First-principles data

compound  space group  case  functional  remark  result  experiment
SrBiNO5  P1, triclinic  Sb substitutional on Bi (Sb_Bi), 1/4 substitution  PBEsol  doubtful: it relaxed to a cell whose proportions differ from the given one's by over 8%  calculated largest spacing between adjacent energy levels near the Fermi level 1.866 eV; calculated E_LUMO − E_HOMO 1.866 eV  -
β-MgMoO4  C2/m  Au substituting for Mo (site 1 of 2), 1 in 4  SCAN  -  total spin magnetic moment of the cell 3 μ_B; highest spin moment of any atom 0.700 μ_B  -
Ta5Ru3  P4/mmm  -  MACE-MPA-0 (machine-learned potential)  without LO-TO splitting  ω_max(Γ) 178 cm⁻¹  -
BeZnTe2  Cm, monoclinic  (010) surface, 6.2 Å thick film  HSE06  -  calculated minimum vertical band gap 2.413 eV  -
LaBiO3  Pnma, orthorhombic  (100) surface, 12.9 Å thick film  BEEF-vdW  -  calculated E_gap 2.42 eV  -
hexagonal NdH3O3  -  -  r2SCAN  -  density of states within about 0.4 eV of the Fermi energy 0.398 states/eV per atom; spin polarization near EF 100 %; highest spin moment of any atom 2.950 μ_B  -
As2O3  -  sheet  LDA  -  ionization potential (IP) 6.22 eV  -
Rh10SiGe5  Pm, monoclinic  -  HSE06  -  density of states within about 0.4 eV of the Fermi energy 0.377 states/eV per atom; enthalpy of mixing ΔH_mix from the Pbam end members Rh5Si3 and Rh5Ge3 6.457 meV atom⁻¹  -
BaNCOI  Pnma  Si substituting for C, 1 in 8  PET-OMat-S (machine-learned potential)  -  substitution energy E_sub 0.89 eV  -
CaAu2AgAl2  P-3m1, trigonal  (11-20) surface, 6.6 Å thick film  r²SCAN+SOC  -  density of states within about 0.2 eV of the Fermi energy 0.443 states/eV per atom  -
Rh3CoNi3Al7  P1, triclinic  neutral Ni-on-Al antisite (Ni_Al) (site 4 of 7), 28-site supercell  PBEsol  -  density of states within about 0.4 eV of the Fermi energy 0.547 states/eV per atom  -
Cu4Ni  I4/m, tetragonal  -  r2SCAN  -  elastic modulus C33 221.3 GPa; elastic modulus C44 98.99 GPa; Poisson's ratio (Voigt–Reuss–Hill average) 0.338; longitudinal sound velocity vl (polycrystalline) 5.311 km s⁻¹; aggregate shear-wave velocity VS 2.630 km s⁻¹; Debye temperature (elastic) 393.0 K  -
Ir4Ni4Pd  I4/mmm  -  HSE06  -  density of states within about 0.4 eV of the Fermi energy 0.527 states/eV per atom; spin polarization near EF -0.71 %; highest spin moment of any atom 1.096 μ_B; enthalpy of mixing ΔH_mix from the I4/mmm end members Ir4Ni5 and Ir4Pd5 -148.6 meV atom⁻¹  -
MgRu2Sn2  P4/mbm, tetragonal  (100) surface, 3.7 Å thick film  HSE06  -  calculated E_gap 0.00 eV  -
MoPt3Pd3  P63/m  (0001) surface, 4.5 Å film  optB88-vdW  -  density of states within about 0.2 eV of the Fermi energy 1.233 states/eV per atom  -
Ga4SeS3  Cm, monoclinic  -  HSE06+D3(BJ)  -  calculated E_gap 2.03 eV  -
LaPdHg  P-62m  (10-10) surface, 20.0 Å film  rev-vdW-DF2  -  density of states within about 0.2 eV of the Fermi energy 0.738 states/eV per atom  -
alpha-V2O5  Pmmn  Mn substituting for V, 25% Mn  AM05+U+SOC  -  calculated largest spacing between adjacent energy levels near the Fermi level 0.382 eV; calculated E_LUMO − E_HOMO 0.076 eV  undoped V2O5 (Pmmn): band gap 2.34 eV
Sr3AsBi  Pmmn, orthorhombic  (100) surface, 7.2 Å thick film  HSE06  -  mean nearest-neighbour distance 3.158 Å; slab thickness between the outermost nuclei 6.564 Å; minimum distance between any two atoms 3.049 Å  -
InSnBr3  R-3, rhombohedral  (10-10) surface, 4.5 Å thick film  r2SCAN  doubtful: it includes the strain energy of another functional's geometry  surface energy σ 0.06 J/m^2  -
Zr2MoAu  P4/mmm, tetragonal  neutral Mo-on-Zr antisite (Mo_Zr), 32-site supercell  r²SCAN+SOC  -  density of states within about 0.4 eV of the Fermi energy 0.751 states/eV per atom  -
Rh4Co  I4/m, tetragonal  (110) surface, 4.2 Å thick film  EV93  -  calculated E_gap 0.00 eV  -
La6In2C  Fm-3m, cubic  Cd substitutional on In (Cd_In), 1/8 substitution  HISS  doubtful: the cells may differ in a second way, such as a distortion that only some of them made, so their differences needn't come from the stated change  density of states within about 0.4 eV of the Fermi energy 0.746 states/eV per atom  -
Cu2AsSe2S  Cmc2_1, orthorhombic  -  PBEsol  -  density of states within about 0.4 eV of the Fermi energy 0.499 states/eV per atom; shear modulus (VRH average) 12.55 GPa; Young's modulus E in the Hill approximation 35.06 GPa; Poisson's ratio (Voigt–Reuss–Hill average) 0.397; longitudinal sound velocity vl (polycrystalline) 3.796 km s⁻¹; aggregate shear-wave velocity VS 1.570 km s⁻¹  -